| compound | case | method | Si-Si Wiberg bond order (bond to the leaving group) | intrinsic atomic orbital charge on the central Si [e] | intrinsic atomic orbital charge on the leaving Si [e] |
|---|---|---|---|---|---|
| second transition state in the aqueous cleavage of the Si-Si bond of Si(OH)3-Si(SiH3)2GeH3 (a cluster model of SiGe) by HF | 3 further explicit waters, etchant at 1 mol/L, associative path; at this point: Si-Si breaks | ωB97M-V/SMD//B3LYP-D4 | 0.25 | 1.91 | -0.50 |